Within r2SCAN meta-GGA, Ru3ZrHf2 (space group P4/mmm) is found to have a unscreened plasma energy of free electrons of 4.35 eV, a least unscreened plasma energy over polarisations of 4.23 eV, a lowest plasmon of 12.57 eV, a sunlight absorbed by an opaque piece of 47 %, a daylight through a 10 nm film of 22 % and a width of hyperbolic range of 0.00 eV.